tetragonal SrF₂ [P4/nmm]; PBE0; computed least direct gap: 9.52 eV; density: 4.55 g/cm³; energy above competing phases: 97 meV/atom [lab value: SrF2 (fluorite, Fm-3m): density 4.24 g/cm³]
triclinic NbSiCl₈ [P1̄]; DFT-HSE06; computed least direct gap: 2.20 eV